Simulation summary

MoAl5 in P6_322, (10-10) slab, 12.7 Å thick
functional: EAM (force field)
surface formation energy: 1.33 J/m²

RbKCu2O4 in Amm2, (010) slab, 11.7 Å thick
functional: PBEsol
surface formation energy: 0.24 J/m²